DFT-PBEsol gives vanadium on the W site (site 2 of 2) in W$_3$MoO$_{12}$ in Pmm2 (on 1 of 6 sublattice sites) (remark: doubtful) a substitutional energy of 1.96 eV.
revPBE gives Pb on the Sb site (Pb$_{\mathrm{Sb}}$) in BaPtSb in P$\bar{6}$m2 (on 1 of 8 sublattice sites) (remark: doubtful: it includes the strain energy of another functional's geometry) a substitutional energy of 1.16 eV.
DFT-PBEsol gives P substituting for N (site 2 of 4) in TaMoN2 in P3m1 (1 in 16) a substitutional energy of 1.62 eV.
DFT-PBE predicts that Ta on the W site (Ta$_{\mathrm{W}}$) (site 2 of 2) in WMoSi$_4$ in P2 (on 1 of 6 sublattice sites) (remark: doubtful: it includes the strain energy of another functional's geometry) has a substitutional energy of -0.66 eV.
PBEsol+D3(BJ) predicts that Mg on the Al site (Mg$_{\mathrm{Al}}$) in Ga$_2$AlP$_2$As in P3m1 (on 1 of 4 sublattice sites) has a substitutional energy of 0.95 eV.
DFT-PBE gives Pb substituting for Ag in α′-Ag3In in Pm-3m (1 in 24) (remark: doubtful: it includes the strain energy of another functional's geometry) a substitutional energy of 0.57 eV.
DFT-PBEsol predicts that Hf on the Zr site (Hf$_{\mathrm{Zr}}$) in Zr$_4$H$_7$O in P$\bar{4}$3m (on 1 of 8 sublattice sites) (remark: doubtful: it includes the strain energy of another functional's geometry) has a substitutional energy of 0.22 eV.
PET-OMat-S (machine-learned potential) gives Zr on the Nb site (Zr$_{\mathrm{Nb}}$) (site 4 of 6) in Nb$_6$AsP$_5$ in Cm (on 1 of 18 sublattice sites) a substitutional energy of -0.52 eV.